Crystal & Space group & System & Functional & Result \\
\hline
Cu2 Pd5 Sb1 & Fmmm & substitutional Ni on the Cu site, substituted fraction x = 1/8 & r2SCAN & substitutional energy 0.6 eV \\
(100)-oriented Ce2 Pb1 Pd2 surface & P4/mbm & 3.9 Å thin film & PET-OMat-S (machine-learned potential) & specific surface energy 0.6 J/m^2 \\